DFT results

B2GP-PLYP-D3(BJ)//ωB97X-D3(BJ) gives gas-phase ZrCl3(O2CH) fragmenting into ZrCl2(O2CH) and atomic chlorine (remark: not checked against measurements) a bond cleavage energy at 0 K of 4.75 eV.
RPBE on r2SCAN+rVV10 geometries gives Re on free-standing graphene with an O_4 divacancy (O substituting rim carbons) (remark: the same calculation in r2SCAN+rVV10 missed its lab check; a lower state that displaces an atom of the sheet isn't counted) an energy at the most stable site relative to an adatom on the pristine sheet of -2.21 eV.
LAK on r2SCAN geometries gives heavily doped InP (F-43m) with 1.56% substitution of P by Se ([Se] = 3.1×10²⁰ cm⁻³) (periodically repeated neutral impurity, at the pure host's r2SCAN+rVV10 lattice constants, SOC not included) (remark: the same calculation in HSE06 missed its lab check) a Burstein–Moss shift ΔE_BM (undoped host, rigid bands, same electron concentration) of 0.810 eV, an optical effective mass m*_opt from rigidly filling the undoped host's conduction band with as many electrons of 0.280 mₑ and an unscreened plasmon energy of the undoped host at matched electron density in the rigid-band approximation (RBA) of 1.23 eV.
harmonic transition-state theory on rev-vdW-DF2 predicts that the MoO(NH)Cl3(a) + H(a) → MoO(NH)Cl2(a) + HCl(a) step on a β-Mo2N(001) slab with both Mo and N in the terminating layer (remark: this method missed its lab check on barriers; a much lower path may exist; only an estimate, as no saddle converged) has a log10 k_fwd (s⁻¹ per site, unit coverages) at 200 °C of -5.7, a log10 k_fwd (s⁻¹ per site, unit coverages) at 300 °C of -2.3 and a log10 k_fwd (s⁻¹ per site, unit coverages) at 400 °C of 0.1.
rev-vdW-DF2 predicts that TaCp(CO)4 adsorbed on Al-terminated Al3Ta(110) has a smallest bond length between Ta of the adsorbate and Al of the surface of 2.95 Å, a shortest Ta-Ta bond length at the adsorbate/surface interface of 3.48 Å, a smallest bond length between C of the adsorbate and Ta of the surface of 2.11 Å, a smallest bond length between C of the adsorbate and Al of the surface of 2.29 Å, a smallest bond length between O of the adsorbate and Al of the surface of 1.93 Å and a d_max(Ta-C) within the adsorbate of 2.54 Å.
PBEsol at r2SCAN's lattice gives Al on Si's site next to interstitial O in diamond cubic Si in Fd-3m (charge -1, C1 but nearly Cs symmetry, local vibrational mode: the 2nd highest of 2) a harmonic vibrational frequency (64-site supercell, single k-point) of 605 cm-1.
LAK on r2SCAN geometries predicts that a Zn atom (bonded to 4 O at 1.93 to 2.04 Å) in amorphous InGaZnO4 (cooled at 270 K/ps) (defect-free, quenched sample 5) (remark: such values missed their lab check; a learned potential made the glass) has a nuclear quadrupole coupling constant C_Q of ⁶⁷Zn of 16.3 MHz.
ωB97M-V//ωB97X-D3(BJ) predicts that the gas-phase dissociation Ge(OH)(acac)⁻ → Ge(OH)⁻ + acac (acac: acetylacetonato) (remark: not checked against measurements) has a ΔE of dissociation at 0 K of 4.12 eV.
rev-vdW-DF2//r2SCAN+rVV10 gives Cl2 on the siloxane-terminated α-quartz SiO2(0001) surface (molecular adsorption, coverage 0.70 nm⁻²) (remark: not checked against measurements) an adsorption energy (negative if bound) of -0.17 eV.
rev-vdW-DF2 gives the reaction Me-amd* → CH3NC(CH2)NCH3* + H* on Si-terminated IrSi(011) (axes b < a < c) (Me-amd: N,N'-dimethylacetamidinate) (remark: this method missed its lab check) a forward activation barrier from the adsorbed reactant of 1.20 eV.
DFT-r2SCAN gives an In atom (neighbours O at 2.08, 2.12, 2.15, 2.18 and 2.33 Å; nearest metal Zn at 3.05 Å) in amorphous In-Ga-Zn oxide (In:Ga:Zn = 10:1:1) (defect-free, quenched sample 1) (remark: not checked against measurements; a learned potential made the glass) an initial-state contribution to the In 1s binding energy shift from the average over In atoms in the defect-free film of 0.33 eV.
ωB97M-V//ωB97X-D3(BJ) predicts that gaseous Ta(NMe2) (name: (dimethylamido)tantalum) has a ΔE_relax (anion, neutral geometry → anion geometry) of -0.06 eV.
LDA on r2SCAN+rVV10 geometries gives an isolated slab with 6 metal-atom layers built from bulk ferroelectric Pca21 Hf0.5Zr0.5O2 in the (001) orientation (polar axis c, Hf and Zr in alternate planes, 1×2 cell, with 2 × (OH⁻ added on the positive face and H⁺ added on the negative face), doped with 1 La for Hf and 1 interstitial H per 53 Å² cell, dopants in the outermost cation layer at the polarization's negative face) (remark: not checked against measurements) a solution energy relative to hexagonal La2O3, H2O and monoclinic HfO2 of -2.409 eV per La.
DFT-r2SCAN predicts that the V_O-Al_Zr associate in ordered Hf0.5Zr0.5O2 in Pc (+1 charge state, polar o-phase, Hf and Zr ordered on alternate (001) planes, O site with O–Zr = 2.04–2.16 Å (×2) and O–Hf = 2.13 Å (×1)) has a QTAIM charge of a single O atom 1.8 Å away from the defect centre of -1.44 e, a QTAIM charge of a single O atom 2.2 Å away from the defect centre of -1.42 e, a QTAIM charge of a single O atom 2.4 Å away from the defect centre of -1.44 e, a QTAIM charge of a single O atom 2.6 Å away from the defect centre of -1.43 e, a QTAIM charge of a single O atom 2.7 Å away from the defect centre of -1.29 e and a QTAIM charge of a single O atom 2.8 Å away from the defect centre of -1.32 e.
RPBE//rev-vdW-DF2 gives RuO2 adsorbate on RuAl(100), Al-terminated (remark: the same calculation in rev-vdW-DF2 missed its lab check) an adsorption energy E_ads (negative = bound) of -5.40 eV and a formation energy E_f with respect to solid ruthenium and gaseous H2O and H2 of -0.12 eV.
PBEsol ΔSCF on r2SCAN+rVV10 geometries predicts that an O atom (in C5MoO5; bonded to C and Mo) of reacted Mo(CO)6 (split into C5MoO5 (on Co) and CO (on Co)) on clean (0001) surface of cobalt (surface coverage 1.19 nm⁻²) (remark: not checked against measurements; other products may be lower) has an O 1s binding energy plus the adsorbate-free surface's work function, minus the 1s binding energy of O bonded to C in gaseous hexacarbonylmolybdenum of -3.52 eV.
r2SCAN+rVV10 predicts that W(NtBu)2(NMe2)2 adsorbed on Ru(0001), with a quarter layer of O in hcp hollows (2×2) (molecular adsorption, coverage 0.57 nm⁻²) has an adsorption-induced deformation energy of the surface of 1.17 eV, an adsorbate distortion energy of 3.72 eV, an adsorbate-surface interaction energy E_int at the adsorbed geometry of -8.14 eV and an adsorption energy contribution from nonlocal vdW correlation of -1.81 eV.
DFT-PBEsol gives diffusion of the Si_In-V_In complex in zinc blende InP (path: the lowest for long-range travel, charge -2) an E_mig of 2.61 eV.
r2SCAN+rVV10//rev-vdW-DF2 predicts that the surface reaction MoCl5_ads → MoCl4_ads + Cl_ads on Mo(110) with 10.7 × 10¹⁴ cm⁻² of preadsorbed O (simulation cell of 1.12 nm² in the surface plane) (remark: this method puts whole depositions too far uphill; the layer rearranges into a higher form than its reference, and a lower one may exist; it may split as it lands; a ligand has nearly left the adsorbed molecule; the layer has a lower arrangement that the search missed) has a reaction energy for separately adsorbed reactants and products of -1.71 eV.
r2SCAN+rVV10 on rescaled rev-vdW-DF2 geometries predicts that Ta_Al in Al3Ti(110) (Al termination, depth 5.4 Å) (remark: the same calculation in rev-vdW-DF2 missed its lab check on pure metals) has an E_sub (Ta replacing Al, solid Ta and Al as references) of 1.33 eV.
PBE0-D3(BJ)//ωB97X-D3(BJ) predicts that gaseous HCNH (name: iminomethyl radical) (remark: this method's mean absolute error is over its lab check's limit) has an adiabatic electron affinity EA_ad of 0.24 eV.
transition-state theory on rev-vdW-DF2//r2SCAN+rVV10 predicts that H2O adsorbed on a full inhibitor layer of ethanol (bound by EtOH → C2H5O* + ½ H2; 4.7 per nm²) on bare Cu(111) (1.48 nm² cell, gas at 10 Pa) (remark: r2SCAN+rVV10 missed its lab check on layers' densities and losses; includes a rearrangement of the surface) has a log10(equilibrium coverage) of the molecularly adsorbed species at 250 °C, as a fraction of sites and with reactions neglected of -8.6.
scalar-relativistic r2SCAN gives an isolated pair of neutral Mn and Ir atoms (lowest electronic state found, positive if the Ir end is positive) a dipole moment at a separation of 1.3 Å of -0.01 D, a dipole moment at a separation of 1.4 Å of -0.04 D, a dipole moment at a separation of 1.5 Å of -0.15 D, a dipole moment at a separation of 1.6 Å of -0.49 D, a dipole moment at a separation of 1.8 Å of -1.65 D and a dipole moment at a separation of 2 Å of -1.97 D.
HSE06 on r2SCAN geometries gives a Zn atom (bonded to 4 O; 2.26 Å from the defect) at an O vacancy holding one H (charge +1; as H on metal; the missing O was bonded to 1 In and 4 Zn; nearest metals Zn at 1.8 Å, Zn at 2.2 Å, In at 2.2 Å, Zn at 2.6 Å and Zn at 2.7 Å) in non-crystalline In-Zn oxide of metal composition In:Zn = 1:5 (remark: such values missed their lab check; a learned potential made the glass; the sign means little, as η is near 1) a nuclear quadrupole coupling constant C_Q of ⁶⁷Zn of 9.3 MHz.